Computed values

r2SCAN gives interstitial H in amorphous In-Ga-Mg oxide (In:Ga:Mg = 1:1:1) (charge 0, as a hydroxyl whose O is bonded to In at 2.13 Å, Mg at 2.16 Å, Mg at 2.34 Å, Mg at 2.39 Å, with the next O 2.37 Å from H) (remark: a learned potential made the glass) an interatomic distance of the O–H bond of 0.971 Å and a QTAIM charge of H of 0.57 e.

r2SCAN gives an N vacancy plus H close to the interface between Al2SiO5 and the (0001) face of GaN (0.8 Å into the GaN from interface 2, the N face, (000-1), of GaN against Al2SiO5) (remark: one site in one model; the passivant doesn't stay bonded at the defect; its depth differs with its charge; this method missed its lab check) an O–H bond length in charge state +2 of 1.015 Å, a harmonic wavenumber of the O-H stretching vibration for charge state +2 of 2786 cm-1, an anharmonic O-H stretch wavenumber, charge state +2 of 2316 cm-1, a harmonic ν(O-D) at q = +2 of 2028 cm-1 and a ν_anh(O-D), charge +2 of 1787 cm-1.

r2SCAN gives a V_O–2H complex near the HfO2/Ge(001) interface (0.4 Å into the amorphous HfO2 from interface 1, the upper (001) face of Ge against HfO2) (remark: one site in one model; the passivant doesn't stay bonded at the defect; this method missed its lab check) an O–H bond length in charge state +2 of 1.009 Å, a harmonic wavenumber of the O-H stretching vibration for charge state +2 of 2822 cm-1, an anharmonic O-H stretch wavenumber, charge state +2 of 2271 cm-1, a harmonic ν(O-D) at q = +2 of 2054 cm-1 and a ν_anh(O-D), charge +2 of 1779 cm-1.

r2SCAN predicts that an O dangling bond (backed by one Si) with added OH near the interface of SiO2 on the polar faces of 4H-SiC (3.3 Å into the amorphous SiO2 from interface 1, the Si face, (0001), of 4H-SiC against SiO2) (remark: one site in one model; this method missed its lab check) has an O–H bond length in charge state 0 of 0.978 Å, a harmonic wavenumber of the O-H stretching vibration for charge state 0 of 3512 cm-1, an anharmonic O-H stretch wavenumber, charge state 0 of 3281 cm-1, a harmonic ν(O-D) at q = 0 of 2557 cm-1 and a ν_anh(O-D), charge 0 of 2434 cm-1.

r2SCAN predicts that a Ga vacancy with added 3 H near the interface of amorphous Al2O3 on β-Ga2O3(-201) (2.3 Å into the β-Ga2O3 from interface 1) (remark: one site in one model; this method missed its lab check) has an O–H bond length in charge state 0 of 0.972 Å, a harmonic wavenumber of the O-H stretching vibration for charge state 0 of 3562 cm-1, an anharmonic O-H stretch wavenumber, charge state 0 of 3317 cm-1, a harmonic ν(O-D) at q = 0 of 2593 cm-1 and a ν_anh(O-D), charge 0 of 2464 cm-1.

r2SCAN predicts that V_O + H near the interface of a-HfO2 on a-Al2O3 (1.9 Å into the amorphous Al2O3 from interface 1) (remark: one site in one model; the passivant doesn't stay bonded at the defect; this method missed its lab check) has an O–H bond length in charge state +3 of 0.967 Å, a harmonic wavenumber of the O-H stretching vibration for charge state +3 of 3716 cm-1, an anharmonic O-H stretch wavenumber, charge state +3 of 3535 cm-1, a harmonic ν(O-D) at q = +3 of 2705 cm-1 and a ν_anh(O-D), charge +3 of 2609 cm-1.